First-principles data

According to PBE0-D3(BJ)//ωB97X-D3(BJ), the gas-phase ligand exchange TiCpCl3 + AlH3 → TiHCl3 + AlH2Cp (remark: not checked against measurements; one step's saddle wasn't found in DFT) has a TS enthalpy at 298 K relative to separated reactants (singlet pathway, step 1 of 2) of 22.4 kJ/mol.